Computed values

At the r2SCAN level, CdZn₅Ni₄Pd₂ (I4/mmm, No. 139) shows a density of 9.515 g/cm³, a mean distance to the nearest neighbour of 2.520 Å, a lattice constant a of 3.988 Å, a lattice constant c of 19.47 Å, a mean distance from Zn to its 13 nearest neighbours of 2.687 Å and a mean distance from Cd to its 13 nearest neighbours of 2.720 Å.

At the r2SCAN level, VKF₂Cl₂ (P4/mmm, No. 123) shows a density of 2.708 g/cm³, a mean distance to the nearest neighbour of 2.299 Å, a lattice constant a of 3.866 Å, a lattice constant c of 8.163 Å and a mean distance from the V site to its 4 nearest neighbours of 1.933 Å.

According to PBEsol, zinc-blende SnGe (under biaxial strain of +1.5% in the (001) plane) has a density of 5.468 g/cm³, a mean distance to the nearest neighbour of 2.663 Å, a shortest distance from Ge to its first shell of neighbours of 2.663 Å, a longest distance from Ge to its first shell of neighbours of 2.663 Å and a strain normal to the (001) plane of -1.399 %.

At the HSE06 level, CaSrC₄N₄S₄ (C2, No. 5) shows a density of 2.277 g/cm³, a mean distance to the nearest neighbour of 1.506 Å, a lattice constant a of 10.09 Å, a lattice constant b of 6.485 Å, a lattice constant c of 8.028 Å and a β of the conventional cell of 89.36 °.

At the r2SCAN level, W₃RuCN₃ (Amm2, No. 38) shows a density of 14.28 g/cm³, a mean distance to the nearest neighbour of 2.127 Å, a lattice constant a of 2.834 Å, a lattice constant b of 5.735 Å, a lattice constant c of 10.11 Å and a mean distance from the Ru site to its 6 nearest neighbours of 2.274 Å.

At the HSE06 level, Bi₂AuK₅ (R3̄m, No. 166) shows a density of 4.285 g/cm³, a mean distance to the nearest neighbour of 3.308 Å, a lattice constant a of 6.069 Å, a lattice constant c of 29.54 Å and a mean distance from the Bi site to its first shell of neighbours of 2.735 Å.

At the r2SCAN level, B4NP3 (P3m1) shows a density of 3.029 g/cm³, a mean distance to the nearest neighbour of 1.820 Å, a lattice constant a of 3.062 Å, a lattice constant c of 10.14 Å and a mean distance from the B site to its first shell of neighbours of 1.878 Å.

According to r2SCAN, InGaSb2 (P-4m2) (4 + 4 superlattice) has a density of 5.563 g/cm³, a mean distance to the nearest neighbour of 2.740 Å, a lattice constant a of 4.491 Å, a lattice constant c of 25.34 Å, a mean distance from In to its 4 nearest neighbours of 2.810 Å and a mean distance from Ga to its 4 nearest neighbours of 2.688 Å.

At the r2SCAN level, V₂NbSi₆ (C222, No. 21) shows a density of 5.060 g/cm³, a mean distance to the nearest neighbour of 2.489 Å, a lattice constant a of 4.657 Å, a lattice constant b of 7.991 Å, a lattice constant c of 6.407 Å and a mean distance from the Nb site to its 10 nearest neighbours of 2.639 Å.

At the r2SCAN+rVV10 level, W₃Te₂S₄ (P1, No. 1) shows a density of 8.216 g/cm³, a mean distance to the nearest neighbour of 2.475 Å, a lattice constant a of 5.656 Å, a lattice constant b of 5.668 Å, a lattice constant c of 6.979 Å and a mean distance from S to its 3 nearest neighbours of 2.405 Å.

At the r2SCAN level, Ti2SiO (R3m) shows a density of 4.762 g/cm³, a mean distance to the nearest neighbour of 2.282 Å, a lattice constant a of 2.817 Å, a lattice constant c of 21.29 Å and a mean distance from the Si site to its 6 nearest neighbours of 2.687 Å.

At the r2SCAN level, Ga₂CuAuSe₄ (I4̄, No. 82) shows a density of 6.421 g/cm³, a mean distance to the nearest neighbour of 2.446 Å, a lattice constant a of 5.748 Å, a lattice constant c of 11.20 Å and a mean distance from the Ga site to its 4 nearest neighbours of 2.436 Å.

At the r2SCAN level, SnFe₆Ge (P4/mmm, No. 123) shows a density of 8.302 g/cm³, a mean distance to the nearest neighbour of 2.604 Å, a lattice constant a of 3.770 Å, a lattice constant c of 7.410 Å and a mean distance from the Sn site to its 12 nearest neighbours of 2.691 Å.

According to PBEsol, B2 PtSc has a density of 11.49 g/cm³, a mean distance to the nearest neighbour of 2.825 Å and a mean distance from Pt to its 8 nearest neighbours of 2.825 Å.

According to HSE06, calcium hafnate (CaHfO₃) (Cmcm, No. 63) has a density of 7.087 g/cm³, a mean distance to the nearest neighbour of 2.131 Å, a lattice constant a of 3.152 Å, a lattice constant b of 10.40 Å, a lattice constant c of 7.625 Å and a mean distance from Hf to its 6 nearest neighbours of 2.095 Å.

At the r2SCAN level, TaTiW6 (Cmmm) shows a density of 17.24 g/cm³, a mean distance to the nearest neighbour of 2.744 Å, a lattice constant a of 6.354 Å, a lattice constant b of 8.983 Å, a lattice constant c of 4.495 Å and a mean distance from the Ti site to its 8 nearest neighbours of 2.749 Å.

According to r2SCAN, Al₄MnTi₃Y₂C₂ (Fmmm, No. 69) (remark: not the ground state) has a density of 4.178 g/cm³, a mean distance to the nearest neighbour of 2.351 Å, a lattice constant a of 8.303 Å, a lattice constant b of 8.397 Å, a lattice constant c of 11.59 Å and a mean distance from the Ti site to its 2 nearest neighbours of 2.102 Å.

At the r2SCAN level, ZnAuAgSiTe₄ (I4̄, No. 82) shows a density of 6.360 g/cm³, a mean distance to the nearest neighbour of 2.622 Å, a lattice constant a of 6.106 Å, a lattice constant c of 12.73 Å, a mean distance from Au to its 4 nearest neighbours of 2.723 Å and a mean distance from Ag to its 4 nearest neighbours of 2.754 Å.

According to r2SCAN, PtSrAs (I4₁md, No. 109) has a density of 8.531 g/cm³, a mean distance to the nearest neighbour of 2.748 Å, a lattice constant a of 4.320 Å, a lattice constant c of 14.92 Å and a shortest distance from Pt to another atom of 2.483 Å.

At the r2SCAN level, ReFe₃TiSc (R3m, No. 160) (remark: not the ground state; doubtful) shows a density of 8.500 g/cm³, a mean distance to the nearest neighbour of 2.614 Å, a lattice constant a of 4.928 Å, a lattice constant c of 12.45 Å, a mean distance from Fe to its 6 nearest neighbours of 2.481 Å and a mean distance from Re to its 6 nearest neighbours of 2.515 Å.

Experiment gives ZnGa2S4 (defect chalcopyrite, I-4) a density of 3.8 g/cm³ (structure uncertain). At the rVV10 level, zinc thiogallate (ZnGa₂S₄) (C2/m, No. 12) shows a density of 3.759 g/cm³, a mean distance to the nearest neighbour of 2.312 Å, a lattice constant a of 6.467 Å, a lattice constant b of 3.734 Å, a lattice constant c of 12.19 Å and a β of the conventional cell of 90.04 °.

In the lab, ZnTe (F-43m) shows a density of 5.7 g/cm³ (300 K). At the r2SCAN level, zinc telluride (ZnTe) (R3m, No. 160) shows a density of 5.609 g/cm³, a mean distance to the nearest neighbour of 2.646 Å, a lattice constant a of 4.313 Å, a lattice constant c of 53.21 Å and a mean distance from the Te site to its 4 nearest neighbours of 2.647 Å.

According to r2SCAN, Fe₂MnRu₆Nb₃ (Immm, No. 71) has a density of 9.935 g/cm³, a mean distance to the nearest neighbour of 2.657 Å, a lattice constant a of 4.359 Å, a lattice constant b of 6.168 Å, a lattice constant c of 13.08 Å and a mean distance from Fe to its 8 nearest neighbours of 2.658 Å.

According to r2SCAN, Ga₃Rh₆Zr₂Hf (Immm, No. 71) has a density of 10.64 g/cm³, a mean distance to the nearest neighbour of 2.722 Å, a lattice constant a of 4.217 Å, a lattice constant b of 6.947 Å, a lattice constant c of 12.65 Å and a mean distance from Hf to its 12 nearest neighbours of 2.806 Å.